Computed values

We ran MN15 on AlIn5As2P2Sb2 (Pm) (remark: doubtful: it includes the strain energy of another functional's geometry) and found that its excess enthalpy over a mechanical mixture of Pm In5AlP4Sb2 and Pm In5AlAs4Sb2 is 2.911 meV atom⁻¹.